an O vacancy with added S near the interface of amorphous HfO2 on amorphous In2O3, 5.4 Å into the amorphous HfO2 from interface 1 by HISS (remark: one site in one model; shallow levels aren't counted; the defect moves or rebonds away from this site; includes a wider rearrangement of the stack; a more oxidized form may be more stable; its depth differs with its charge) -> equilibrium trap charge state with EF at Ev of a-In2O3 6 e, defect charge state with the Fermi level at the conduction band edge of amorphous In2O3 0.00 e